Calculations on a C atom (in CH3Al; bonded to 3 H and Al) of the adsorbed product of the step AlMe2* → AlMe* + Me* (earlier: AlMe3 monomer dissociates at its bond to Me) on clean Rh(111) surface (coverage 1.01 per nm²) with r²SCAN ΔSCF on r²SCAN+rVV10 geometries (remark: not checked against measurements; the product may have lower forms) yield a C 1s CLS (reference: C bonded to 3 H and Al in TMAl gas, WF of the adsorbate-free surface added) of -0.82 eV, an initial-state part of the C 1s shift (relative to C bonded to 3 H and Al in gaseous AlMe3, after adding the adsorbate-free surface's work function) of 1.22 eV and a final-state (screening) part of the C 1s shift (relative to C bonded to 3 H and Al in gaseous AlMe3, after adding the adsorbate-free surface's work function) of -2.04 eV.

Calculations on a Si dopant on a Hf site in hafnium monocarbide (HfC) (Fm-3m) with RPBE on r²SCAN geometries (remark: not checked against measurements) yield a defect formation energy of dissolved Si, chemical potentials fixed by bulk Si and bulk Hf of 5.41 eV.

With TASK, we obtain for N on Si's site near the interface of SiO2 on Si(001) (model 2) (8.3 Å into the Si from interface 1) (remark: one site in one model; the same calculation in HSE06 missed its lab check) a (+1/0) charge transition level above the Si VBM of 0.03 eV and a (0/-1) charge transition level above the Si VBM of 0.76 eV.

With HSE06 on r²SCAN geometries, we obtain for the P63mc phase of GaN incorporating 1.2×10²¹ Pb atoms per cm³ in place of 2.78% of its Ga atoms (periodic array of neutral dopants, at the undoped r2SCAN lattice, no spin-orbit coupling) (remark: not checked against measurements) a total spin moment per impurity of 1 μ_B, an atom-resolved magnetic moment M(Pb) of 0.22 μ_B and a magnetic moment on the atoms neighboring Pb of 0.59 μ_B.